{"formula": "MgGeAsP", "sg": "I212121", "xc": "MACE-MPA-0 (machine-learned potential)", "formation energy [eV per atom]": -0.29}
{"formula": "tetragonal SrCa3S4", "sg": "P4/mmm", "xc": "BEEF-vdW", "formation energy [eV per atom]": -2.27}
{"formula": "orthorhombic ScGeNO2", "sg": "Imma", "xc": "r2SCAN", "formation energy [eV per atom]": -1.86}
{"formula": "In5AlN6", "sg": "P31m", "xc": "HSE06", "formation energy [eV per atom]": -0.17}
{"formula": "trigonal Cd6SSe5", "sg": "P3m1", "xc": "r2SCAN", "formation energy [eV per atom]": -0.77}
{"formula": "tetragonal LuSbO4", "sg": "I4_1/a", "xc": "AM05", "remark": "doubtful: it includes the strain energy of another functional's geometry", "formation energy [eV per atom]": -2.21}
{"formula": "Sr2AuCu", "sg": "R3m", "xc": "r2SCAN", "formation energy [eV per atom]": -0.42}
{"formula": "trigonal BaSnWO6", "sg": "P312", "xc": "HSE06", "formation energy [eV per atom]": -2.25}
{"formula": "tetragonal ZrHfAg", "sg": "P4/nmm", "xc": "SG4", "formation energy [eV per atom]": -0.05}
{"formula": "cubic In2MnZnF6", "sg": "Fm-3m", "xc": "PBEsol", "formation energy [eV per atom]": -1.98}
{"formula": "hexagonal ZrCuAl", "sg": "P6_3/mmc", "xc": "HSE06", "remark": "doubtful: it includes the strain energy of another functional's geometry", "formation energy [eV per atom]": -0.40}
{"formula": "PbB2S4", "sg": "I422", "xc": "SCAN", "remark": "doubtful: it includes the strain energy of another functional's geometry", "formation energy [eV per atom]": -0.57}
{"formula": "trigonal ZrSnS3Te", "sg": "P3m1", "xc": "r2SCAN+D3(BJ)", "formation energy [eV per atom]": -1.06}
{"formula": "cubic Mg6TiO8", "sg": "Fm-3m", "xc": "r2SCAN+D3(BJ)", "formation energy [eV per atom]": -3.09}
{"formula": "La2AgCd3", "sg": "P-6m2", "xc": "PET-OMAD-S (machine-learned potential)", "formation energy [eV per atom]": -0.37}
{"formula": "YZr2N3", "sg": "P-3m1", "xc": "optB88-vdW", "formation energy [eV per atom]": -2.24}